Simulation summary

Formula	Case	Method	Result
first transition state in the aqueous oxidation of the Ge-H bond of Ge(SiH3)2F-H (a cluster model of SiGe) by H2O2	3 further explicit waters, etchant at 1 mol/L, multistep oxidation; at this point: Ge-O forms and 2 H transfers	ωB97M-V/SMD//B3LYP-D4	Ge-H Wiberg bond order (bond to the leaving group) 0.93; central Ge atomic charge (IAO) 0.53 e; leaving H atom charge (IAO) -0.10 e; Ge-O Wiberg bond order (forming bond) 0.35
transition state in the aqueous cleavage of the Ge-H bond of GeH2(SiH3)-H (a cluster model of SiGe) by F⁻	3 further explicit waters, etchant at 1 mol/L, direct path with no adduct; at this point: Ge-F forms, Ge-H breaks and H transfer	ωB97M-V/SMD//B3LYP-D4	Ge-H Wiberg bond order (bond to the leaving group) 0.17; central Ge atomic charge (IAO) 0.61 e; leaving H atom charge (IAO) -0.22 e; Ge-F Wiberg bond order (forming bond) 0.46
second transition state in the aqueous cleavage of the Ge-H bond of Ge(GeH3)(OH)2-H (a cluster model of germanium) by OH⁻	3 further explicit waters, etchant at 1 mol/L, associative path; at this point: Ge-H breaks	ωB97M-V/SMD//B3LYP-D4	Ge-H Wiberg bond order (bond to the leaving group) 0.13; central Ge atomic charge (IAO) 1.29 e; leaving H atom charge (IAO) -0.49 e
transition state in the aqueous cleavage of the Ge-H bond of GeH(SiH3)(OH)-H (a cluster model of SiGe) by water	3 further explicit waters, in pure water, direct path with no adduct; at this point: Ge-O forms, Ge-H breaks and 3 H transfers	ωB97M-V/SMD//B3LYP-D4	Ge-H Wiberg bond order (bond to the leaving group) 0.47; central Ge atomic charge (IAO) 0.84 e; leaving H atom charge (IAO) -0.29 e; Ge-O Wiberg bond order (forming bond) 0.65